According to r2SCAN+rVV10, one H2 molecule in OSG (SiCOH) with one methyl group per Si atom (modeled as Si$_{22}$C$_{22}$O$_{33}$H$_{66}$) (guest in the most stable position of one cell, its centre 2.7 Å from the nearest atom of the empty glass, nearest guest–host pair H–H at 2.46 Å) (remark: not checked against measurements; the glass is a bond-switching model) has an incorporation energy relative to the isolated gas species (negative if bound) of -0.11 eV and a solution-energy zero-point correction ΔE$_{ZPE}$ of 0.05 eV.
According to HSE06 ΔSCF on r2SCAN+rVV10 geometries, an N atom (bonded to 2 C and Ti, and to Mg of the surface; N-C 1.46 Å, N-Ti 2.05 Å, N-surface Mg 2.32 Å; one of 2 alike) of intact adsorbed Ti(NMe2)4 on bare MgO(100) (coverage 0.71 per nm²) (remark: not checked against measurements) has a N 1s photoemission binding-energy shift ΔE$_b$ from the N site bonded to 2 C and Ti in an isolated TDMAT molecule of -0.49 eV.
According to HSE06 (relaxed in HSE06), an O vacancy in amorphous In-Ga-Zn oxide (In:Ga:Zn = 1:1:4) (156-atom sample no. 1, Fermi level at the conduction band minimum, against ½O2) (remark: a learned potential made the glass; not checked against measurements) has an E$_{form}$ (q = +2, most stable site) of 2.24 eV and an E$_{form}$ (q = 0, most stable site) of 2.28 eV.
According to HSE06-D3(BJ) on r2SCAN+rVV10 geometries, a parallel bilayer of H-WTe2 on H-MoTe2 in AbA BcB stacking (stacking notation starts at the bottom, capitals mark anions, common in-plane lattice imposed on the layers) (remark: not checked against measurements) has a dipole potential step (upper vacuum relative to lower vacuum) of -20.5 mV.